Calculated properties

* amorphous Al2O3 surface bearing 7.2 OH groups per nm², reaction O-H* + WF6 → O-WF5* + HF (first ligand exchange), 1.11 nm² simulation cell: r2SCAN+rVV10 (remark: not checked against measurements; one patch of a glass that a learned potential made) reaction energy ΔE, separated reactants → separated products, at the most favorable site found -0.97 eV
* hafnon (HfSiO4), cobalt-for-hafnium substitution, charge -3, spin 1, about C2v symmetry, nucleus: Si with 4 O at 1.59 to 1.64 Å, 3.77 Å from the atom with the most spin, mean of 2 alike: r2SCAN on HSE06 geometries spin density integrated over the atom's Voronoi cell 0.000 electrons
* HfO2 (monoclinic, (010) orientation) between TiN(001) electrode layers, Hf atom (bonded to 6 O at 2.04 to 2.37 Å and 1 N at 2.63 Å; 2.3 Å from the defect's centre; 2.7 Å into the monoclinic HfO2(010) from the electrode's outer plane) at an O vacancy (2.2 Å into the monoclinic HfO2(010) from the electrode's outer plane) in a stack: r2SCAN ΔSCF (remark: atoms' shifts narrowly missed their lab check; one small model of the interface; the stack has a lower, rebuilt form; without the defect, a final state screened by an electron from the metal, up to 1 eV under the poorly screened one; a final state screened by an electron from the metal, up to 1 eV under the poorly screened one; the frozen core made Hf's shifts 21% too large in test molecules) Hf 4f BE shift vs. the same atom without the defect -0.45 eV
* zinc blende BP (F-43m, No. 216), rhodium-for-boron substitution: DD-RSH-CAM (remark: not converged with the cell's size) zero-phonon energy for electron capture at a centre of charge +1 1.10 eV
* O interstitial near the polar-face interfaces of SiO2 on 4H-SiC, model 3, 0.3 Å into the 4H-SiC from interface 1, the Si face, (0001), of 4H-SiC against SiO2, bonded to 2 Si at charge 0, bonded to 2 Si at charge -2: TASK (remark: one site in one model; the defect moves or rebonds away from this site; its depth differs with its charge; the same calculation in HSE06 missed its lab check) disproportionation energy U_eff for 2 D^q → D^(q+1) + D^(q−1), q = -1 -0.30 eV
* α-cristobalite SiO2(101) at a hydroxyl coverage of 4.9 nm⁻² (one OH per silanol Si), reaction O-W(NtBu)2(NMe2)* + H2O2 → O-W(NtBu)2(OOH)* + HNMe2 (co-reactant's ligand exchange; following O-H* + W(NtBu)2(NMe2)2 → O-W(NtBu)2(NMe2)* + HNMe2; the grafted W is bonded to one O of the surface), computational cell spanning 1.63 nm^2: transition-state theory on RPBE//r2SCAN+rVV10 (remark: r2SCAN+rVV10 missed its lab check on barriers) log10 of the number of barrier crossings per second per free site from the gas at 1 Torr and 100 °C -9.5, log10 of the number of barrier crossings per second per free site from the gas at 1 Torr and 200 °C -7.5, log10 of the number of barrier crossings per second per free site from the gas at 1 Torr and 300 °C -6.2, log10 of the number of barrier crossings per second per free site from the gas at 1 Torr and 400 °C -5.3, common logarithm of the rate coefficient in s⁻¹ for reaction from the adsorbed state at T = 100 °C 0.5, common logarithm of the rate coefficient in s⁻¹ for reaction from the adsorbed state at T = 200 °C 2.8
* BeO (P63mc), wurtzite structure, in tension along [2-1-10], other stresses relaxed: DFT-r2SCAN (remark: this method missed its lab check; in r2SCAN an instability sets in before the peak) ideal strength in tension (first peak of the true stress vs. strain curve) 45.7 GPa, theoretical strength as a fraction of the modulus of elasticity E 0.111
* beta-Ga2O3, silver-for-gallium substitution, charge -1, spin 1/2, on the Ga site with 6 O at a mean 2.00 Å, about C1 symmetry, nucleus: O with 2 Ga at 1.80 Å and 1 Ag at 2.08 Å, 2.08 Å from the atom with the most spin: r2SCAN on HSE06 geometries ¹⁷O quadrupolar coupling constant CQ 7.02 MHz, spin density integrated over the atom's Voronoi cell 0.102 electrons
* Ag(111) + 13.9 Br/nm² (adsorbed on the bare surface), in-plane supercell area: 0.86 nm2: r2SCAN+rVV10 (remark: a rebuilt layer, which a real surface needn't reach; from a provisional projection) mean ICOHP before the modification step for the back bonds to silver that remain intact, at a lifted surface silver atom bonded to 4 of the added bromine atoms -0.62 eV, mean ICOHP of unbroken backbonds to Ag after surface modification (lifted surface Ag bound to 4 of the added Br atoms) -0.35 eV
* (0001)-oriented β-Si3N4 with 6.0 NH2 and 6.0 NH surface species per nm², band of the symmetric N-H stretch of weakly hydrogen-bonded NH2 bonded to Si (3 modes per cell) at the reacting site before the step N-H* + RuCp2 → N-Ru(C5H5)* + CpH, slab model with a cell area of 1.5 nm²: rev-vdW-DF2 (remark: such values missed their lab check in r2SCAN+rVV10) ω_harm (intensity-weighted mean) 3391 cm⁻¹
* KNbO3(001) thin-film capacitor (polar tetragonal P4mm phase) with Ru-terminated RuAl(001) electrodes at zero bias (short circuit), film 16 cation planes thick, bottom/top terminal layers NbO2/KO, CsCl-type RuAl electrodes adopting the film's in-plane lattice parameter, abrupt, single-domain: PBEsol on r2SCAN+rVV10 geometries (remark: not checked against measurements; the electrode is strained by up to 5.8%; sensitive to the k-mesh; carriers spilled into the film in r2SCAN+rVV10, so barriers and fields reflect a pinned band edge, not the interface) interface-averaged electron Schottky barrier in the up-polarized state minus that in the down-polarized state 0.18 eV
* amorphous oxide with a metal composition of In:Ga:Zn = 2:3:1, O atom (bonded to 3 In and 1 Ga; 3.60 Å from the defect) at interstitial H (charge +1; as a hydroxyl; nearest metals Ga at 2.5 Å, In at 2.7 Å, In at 2.9 Å, Zn at 3.1 Å and Ga at 3.1 Å): DFT-r2SCAN (remark: such values missed their lab check; a learned potential made the glass) ¹⁷O quadrupolar coupling constant C_Q -3.40 MHz, EFG asymmetry parameter η 0.84
* activated complex for fluorine diffusion into the (111) face of rhodium, the most weakly bound atom of an adsorbed layer of 5.3 F atoms/nm² (3 per cell), with the others left on the surface, between its most stable site on the surface and that 2.15 to 4.3 Å deep: rev-vdW-DF2 lower of the two F vibrational frequencies perpendicular to the path (host atoms fixed) 353 cm⁻¹, F local vibrational mode (LVM) frequency, higher of two normal to the migration path, host frozen 453 cm⁻¹
* the reaction CH3CH2CH2* → CH3CH2CH* + H* on Ir(100): rev-vdW-DF2 (remark: not checked against measurements) energy change of the surface reaction, each species adsorbed on its own -0.50 eV
* the reaction Al(CH3)3Cl* → Al(CH3)3* + Cl* on Al/Cu-terminated θ-CuAl2(101): RPBE//rev-vdW-DF2 (remark: only an estimate, as no saddle converged) intrinsic activation energy of the surface step, from the adsorbed reactant 0.09 eV
* gaseous 4-FC6H4NH2, name: 4-fluoroaniline: binary-encounter-Bethe (BEB) theory on G0W0 levels//ωB97X-D3(BJ) (remark: not checked against measurements) total electron-impact ionization cross section Q_ion(70 eV) 16.9 Å², total electron-impact ionization cross section Q_ion(100 eV) 16.7 Å², total electron-impact ionization cross section Q_ion(200 eV) 13.6 Å², total electron-impact ionization cross section Q_ion(500 eV) 8.12 Å², total electron-impact ionization cross section Q_ion(1000 eV) 4.96 Å²